DFT results

| Crystal | Symmetry | System | Functional | Remark | Result |
|---|---|---|---|---|---|
| α-cristobalite SiO2(101) with 4.9 OCH3 per nm² | - | etch step (*O)3Si(OCH3) + H2O(g) → (*O)3Si(OH) + CH3OH(g) (H2O replacing OCH3), 1.63 nm² supercell | r²SCAN+rVV10 | - | Si-O distance at the transition state (a bond that the reaction forms) 1.87 Å; O-H distance at the transition state (a bond that the reaction forms) 1.10 Å; oxygen–hydrogen separation in the transition state for the bond that breaks 1.35 Å; silicon–oxygen separation in the transition state for the bond that breaks 1.81 Å; lower bound on the magnitude of the TS imaginary frequency 558 cm-1 |
| the reaction Ti(CH3)Cl3* → Ti(CH3)Cl2* + Cl* on Si-terminated C54-TiSi2(111) precovered with 8.8 CH3 per nm² | - | 1.36 nm² cell | r²SCAN+rVV10//rev-vdW-DF2 | the same calculation in rev-vdW-DF2 missed its lab check on clean surfaces' barriers; the surface itself rearranges; an adsorbed state may be short-lived; it may split as it lands; the barrier may be too high, as the path starts above the reactants' lowest state; the layer rearranges into a higher form than its reference, and a lower one may exist; may include a further rebuilding of the surface | forward barrier E_a,fwd, referenced to the adsorbed reactant 2.00 eV |
| amorphous In-Ga-Zn oxide (In:Ga:Zn = 4:1:1) | - | O atom (neighbours In at 2.08 Å (which has 4 O), In at 2.19 Å (5 O), In at 2.22 Å (5 O); 2.12 Å from the defect) at an O vacancy with one H 4.0 Å away (charge -1; as H on metal; the missing O was bonded to 4 In; the metals nearest to the vacant site are In at 1.7 Å, In at 1.9 Å, In at 2.0 Å, Zn at 3.7 Å and Ga at 3.8 Å) | r²SCAN ΔSCF | not checked against measurements; a learned potential made the glass; metals trap two of the electrons, and in HSE06 such forms are almost never as stable as charge +1; without the cell's charged background, about 0.2 eV higher per unit of positive charge | ΔBE(O 1s) relative to the O mean in the defect-free film -0.82 eV |
| indium(III) phosphide | - | substitutional Be impurity at the In site paired with a substitutional N impurity at the P site, charge +2, Cs symmetry, local vibrational mode: the 9th highest of 9 found about its light atoms, in a phonon gap | r2SCAN | - | KE(defect Be)/KE(mode) 0.03; angle between ⟨110⟩ and the displacement of the defect N atom 1 deg |
| single Nb atom inserted into an amorphous SiN:H network with 20 at.% H | - | charge +1, Fermi level at the gap centre, ⟨lowest-energy site⟩ averaged over the simulation cells | PBEsol on r²SCAN geometries | not checked against measurements; the glass is a bond-switching model | solution energy relative to bulk Nb 1.39 eV; E_sol vs. isolated Nb atom -6.31 eV |
| one O atom on free-standing monolayer h-BN with a single B vacancy whose 3 rim atoms are replaced by O | - | - | r²SCAN+rVV10 | r2SCAN+rVV10 missed the one such barrier measured; bonds of the sheet break open; changing places with one of the sheet's atoms may be far easier | barrier to cross the sheet from the site where it first adsorbs 1.19 eV; transition-state energy E_TS for penetration (isolated-atom reference) -0.51 eV; energy at the through-sheet transition state with respect to half an O2 molecule 2.29 eV; transition-state energy for passing through, relative to an adatom on the pristine sheet 1.03 eV |
| a shorted capacitor of tetragonal (P4mm) PbTiO3 (001) on SrO-ended SrRuO3(001) and under Pd(001) | - | 17 cation planes thick, ending in TiO2, cubic perovskite SrRuO3 and fcc Pd strained to fit the film, abrupt single-domain model, polarized toward the top interface | r²SCAN+rVV10 | not checked against measurements; a band edge is near the Fermi level in r2SCAN+rVV10, so carriers may spill into the film | fraction of the bulk out-of-plane polarization retained at the center of the film 47 % |
| wurtzite GaN | P63mc | F on N's site next to In on Ga's site, charge 0, atom: F with 3 Ga at 1.93 to 2.27 Å and 1 N at 2.50 Å, part of the defect | PBEsol ΔSCF on r²SCAN geometries | such values missed their lab check, which had only other elements | F 1s binding energy minus that of fluorine substituting for nitrogen in charge state +2 -1.82 eV |
| AlCpCl2 adsorbed on Al-terminated D023-ZrAl3(110) | - | - | rev-vdW-DF2 | - | minimum adsorbate–surface Al–Zr distance 2.81 Å; shortest adsorbate-surface Al-Al bond length 2.83 Å; minimum adsorbate–surface Cl–Al distance 2.37 Å; Al–C bond length in the adsorbate 2.09 Å; longest C-C bond length in the adsorbate 1.45 Å; longest Al-Cl bond length in the adsorbate 2.43 Å |
| Al2O3-covered Al0.25Ga0.75N(0001) | - | N dangling bond (backed by three Ga) with O in place of the N (charge 0; 1.2 Å into the Al0.25Ga0.75N from the interface at the N face (000-1) of Al0.25Ga0.75N; nearest its centre are O at 0.0 Å, Ga at 1.9 Å and Ga at 1.9 Å) in a stack | PBEsol on HSE06 geometries | atoms' shifts narrowly missed their lab check; one small model of the interface; the glass has partly ordered | mean defect-induced chemical shift of the gallium 2p binding energy (initial state, 3 atoms at 1.9 Å from the defect centre) 0.06 eV; defect-induced initial-state Ga 2p core-level shift for one atom 3.0 Å from the defect center -0.01 eV; mean defect-induced chemical shift of the nitrogen 1s binding energy (initial state, 3 atoms at 3.0 Å from the defect centre) -0.02 eV; mean defect-induced chemical shift of the nitrogen 1s binding energy (initial state, 6 atoms at 3.2 Å from the defect centre) 0.09 eV; defect-induced initial-state O 1s core-level shift for one atom 3.5 Å from the defect center -0.10 eV; mean defect-induced chemical shift of the oxygen 1s binding energy (initial state, 2 atoms at 3.6 Å from the defect centre) -0.09 eV |
| bare RuO2(110) surface | - | ordered monolayer of the amine C8H19N (R-NH2 → RNH2*, R = octyl), grafting density 3.4 molecules/nm², 2 per simulation cell | rev-vdW-DF2 | this kind of calculation missed its lab check; r2SCAN+rVV10's magnetism here may be an artefact; such tilts were far too large; without spin, though the layer may be magnetic | average angle between the molecular tails and the surface normal 55.5 deg |
| reaction Ru(tmm)(CO)3* → Ru(CO)3* + tmm* on Al-terminated RuAl(100) precovered with 14.9 Al per nm² | - | 1.61 nm² cell, tmm: trimethylenemethane | rev-vdW-DF2 | this method missed its lab check on clean surfaces' barriers; the barrier may be far too high, as the path may not begin at the reactant's lowest pose; the surface itself rearranges; the layer is metastable; the path may rise further; only an estimate, as no saddle converged | apparent activation barrier, referenced to the gas-phase reactant -1.43 eV |
| ferroelectric orthorhombic hafnium dioxide | - | substitutional Ti impurity at the Hf site paired with the H interstitial, ground-state structure at each charge state q | HSE06 | not checked against measurements | defect relaxation volume for q = 0 -0.2 Å^3 |
| AlEt3 adsorbed on fluorinated β-Ga2O3(010), with 2.9 terminal F and 8.7 bridging F per nm² | - | molecularly adsorbed at 0.73 per nm² | RPBE-D3//r²SCAN+rVV10 | not checked against measurements; partly dissociated, with a bond stretched by over 18%; counts from the monomer, though the vapour can be largely dimers; the surface is metastable, as it has a lower form; at best metastable, as a reacted form is lower in r2SCAN+rVV10; a bond of the surface opens | E_ads (negative for stable adsorption) -2.47 eV |
| 4H-silicon carbide | - | Si antisite on the C site paired with a substitutional vanadium impurity at the Si site, 4H polytype, charge -1, spin 1, on the quasi-cubic site of C and the quasi-cubic site of Si, about C3v symmetry, nucleus: Si with 3 Si at 2.17 to 2.18 Å and 1 V at 2.28 Å, part of the defect, 2.28 Å from the atom with the most spin | DD-PBE0 on HSE06 geometries | - | Voronoi spin population of the atom 0.009 electrons |
| [FeCl2(H2O)4] = [FeCl2(OH)(H2O)2]⁻ + H2O + H⁺ in water | - | - | r²SCAN-D4/SMD//B3LYP-D4 with no outer waters and a literature proton hydration energy | the same calculation in ωB97M-V/SMD missed its lab check; the method's mean absolute error on like measurements is 4.0 log units | pKa (25 °C) 7.2 |
| the aqueous cleavage of the Mo-O bond of MoO2(OH)-OMoO2OH (a cluster model of MoO3) by water | - | no further explicit waters, etchant at 1 mol/L, hydrolysis | LC-ωPBE-D3(BJ)/SMD//B3LYP-D4 | this method missed its lab check; includes the metal's uptake of water; the metal may hold too few waters; forms with a further bridge, which can be much lower, were left out | ΔG_RC relative to isolated reactants (T = 25 °C) 7.9 kJ mol⁻¹; Gibbs energy of the activated complex for molybdenum–oxygen bond rupture minus that of the isolated reactants at 25 °C 35.2 kJ mol⁻¹; free energy of the product complex with respect to the isolated reactants at 25 °C 30.4 kJ mol⁻¹ |
| reaction N2H4* → NH2NH* + H* on Rh(211) precovered with 1.7 hfac per nm² | - | 1.78 nm² cell, hfac: hexafluoroacetylacetonate | harmonic transition-state theory on RPBE//rev-vdW-DF2 | the layer rearranges into a higher form than its reference, and a lower one may exist; the layer has a lower arrangement that the search missed; the barrier may be too high, as the path starts above the reactants' lowest state; the search may have missed a lower arrangement of the layer | decadic logarithm of the forward rate coefficient in s⁻¹ at 200 °C 2.9; decadic logarithm of the forward rate coefficient in s⁻¹ at 300 °C 4.8; decadic logarithm of the forward rate coefficient in s⁻¹ at 400 °C 6.1; log10 of the reverse rate constant in s⁻¹ at 300 °C, per site at unit coverages 4.5 |
| CH3N(CH3)CH2CHCH2 on (010)-oriented NiSi with a mixed Ni/Si terminating layer (crystal axes chosen so that b < a < c) | - | - | RPBE//rev-vdW-DF2 | the same calculation in rev-vdW-DF2 missed its lab check | adsorption energy (negative values indicate binding) -1.24 eV; formation energy E_f with respect to gaseous CH4, NH3 and H2 4.92 eV |
| NbF5·NC5H5 → NbF5 + NC5H5 (gas phase) | - | py: pyridine | B2GP-PLYP-D3(BJ)//ωB97X-D3(BJ) | not checked against measurements | bond dissociation energy (BDE) at 0 K 1.39 eV |
| amorphous In-Zn oxide (In:Zn = 2:1) | - | O atom (bonded to 1 In and 2 Zn; 3.79 Å from the defect) at interstitial H (charge -1; as H on metal; nearest metals Zn at 1.6 Å, Zn at 1.7 Å, In at 2.9 Å, In at 3.3 Å and Zn at 3.6 Å) | LAK on r²SCAN geometries | such values missed their lab check; a learned potential made the glass; usually not the lowest form at this charge; includes a lasting rearrangement of the glass; the sign means little, as η is near 1 | C_Q(¹⁷O) -2.26 MHz |
| aluminum nitride | - | substitutional Cr impurity at the Al site, charge 0, spin 3/2, about Cs symmetry, nucleus: Al with 4 N at 1.85 to 1.90 Å, 3.15 Å from the atom with the most spin, mean of 2 alike | DD-PBE0 on HSE06 geometries | the isotropic part lacks core polarization | isotropic hyperfine parameter a for ²⁷Al 4.92 MHz; ²⁷Al anisotropic hyperfine constant b (A∥ = a + 2b) 0.55 MHz |
| magnesia | Fm-3m | cleavage along the (111) plane, stepped cut, 5.93 Å × 5.93 Å cell with a cell angle of 60° | PBEsol on rescaled r²SCAN geometries | not checked against measurements; may depend on the slab's thickness | Griffith work of fracture after relaxation (both fracture surfaces together, lowest-energy structure identified by r2SCAN) 4.83 J m-2 |
| amorphous InGaZnO4 | - | Zn atom (bonded to 4 O; 3.03 Å from the defect) at an O vacancy holding one H (charge -1; as H on metal; the missing O was bonded to 3 In and 1 Zn; nearest metals In at 2.1 Å, In at 2.1 Å, In at 2.4 Å, Zn at 2.4 Å and Zn at 3.0 Å) | r2SCAN | such values missed their lab check; a learned potential made the glass; it may ionize in a larger cell; metals trap two of the electrons, and in HSE06 such forms are almost never as stable as charge +1 | ⁶⁷Zn NMR quadrupolar coupling parameter C_Q -15.4 MHz; quadrupolar asymmetry parameter η_Q 0.79 |
| gas-phase dissociative ionization e⁻ + MgH(NEt2) → Mg(NEt2) + H⁺ + 2 e⁻ | - | - | PBE0-D3(BJ)//ωB97X-D3(BJ) | not checked against measurements | thermochemical threshold E_th(0 K) 16.47 eV |
| BiSbTe3 | P2/m | substitutional Ni impurity at the Bi site, ordered phase of the alloy | r²SCAN+rVV10 | - | r_min(Ni–Te), charge state q = -1 2.70 Å; off-centre displacement of the Ni atom at charge -1 0.23 Å; r_min(Ni–Te), charge state q = -3 2.46 Å; off-centre displacement of the Ni atom at charge -3 1.92 Å |
| OH-terminated amorphous Ta2O5 (4.7 OH nm⁻²) | - | N atom (in C8H19N2Ta; bonded to C and Ta) of the adsorbed product of the step O-H* + O-Ta(NtBu)(NEt2)2* → (O)2Ta(NtBu)(NEt2)* + HNEt2 (earlier: Ta(NtBu)(NEt2)3 binds at O-H and loses NEt2 as HNEt2), surface coverage 0.79 nm⁻² | r²SCAN ΔSCF on r²SCAN+rVV10 geometries | its lab check passed, but had no case like this; one small patch, and a learned potential made the glass; the surface is metastable, as it has a lower form; the product may have lower forms | N 1s binding energy (referenced to the vacuum level of the adsorbate-free surface, calibrated to one measured line) 401.01 eV |
| excess chlorine atom in a-Ti37Al27C36 | - | in one cell, at the highest saddle of the easiest endless path, with nearby atoms Al 2.22, Al 2.26, Ti 2.35, Al 2.54 Å away, without zero-point energy | r2SCAN | not checked against measurements; the glass itself settled at a site, which makes this unsure; a most stable site has a host atom moved to another place, and a lower one may have been missed; for H in metallic glasses such barriers are mostly above the measured ones; a learned potential made the glass | E_a for diffusion 3.10 eV |
| hafnon (hafnium orthosilicate) | - | Si antisite on the Hf site paired with a Si antisite on the Hf site, charge +2, spin 1, about C1 symmetry, nucleus: O with 1 Si at 1.67 Å and 1 Hf at 2.16 Å, 2.84 Å from the atom with the most spin | r²SCAN on HSE06 geometries | in a test radical the isotropic part was over 25% off the all-electron value | isotropic hyperfine interaction with the oxygen-17 nucleus -49.4 MHz; anisotropic ¹⁷O hyperfine coupling constant b (A∥ = a + 2b) -57.0 MHz |
| amorphous sp²-bonded BN | - | reaction B-N + HCl → B-Cl + H-N of one molecule with one B-N bond, at one 1.46 Å bond picked as typical, with the attacked B bonded to 3 N, and the leaving N to 3 B at angles of 121° and 129° to the bond, before the molecule comes | r²SCAN+rVV10 | the glass is a bond-switching model | Bader charge on the attacked B atom 2.26 e; Bader charge on the leaving N atom -2.27 e |
| tetragonal SrTiO3 | I4/mcm | Tc on Ti's site, charge 0, spin 3/2, about C1 symmetry, nucleus: O with 2 Ti at 1.88 to 2.04 Å and 2 Sr at 2.66 to 2.70 Å, 4.4 Å from the atom with the most spin | HSE06 | some of the distortion may be the host's own | principal component of A(¹⁷O) with the smallest absolute value 0.15 MHz; intermediate-magnitude principal value of the ¹⁷O hyperfine tensor 0.16 MHz; principal component of A(¹⁷O) with the largest absolute value -0.97 MHz; core spin-polarisation contribution to A_iso(¹⁷O) 0.20 MHz |
| TiN(111), with a full layer of NH in the places of the next N | - | F atom (bonded to Ti of the surface) of reacted NF3 (split into F2HN (with H from the slab, with no bond to the surface) and F (on Ti)), coverage 1.08 per nm² | r²SCAN+rVV10 | an idealized termination; other products may be lower | adsorbate–substrate bond distance d(F–Ti) 1.79 Å; z − z(top heavy atom of the adsorbate-free surface) 2.4 Å |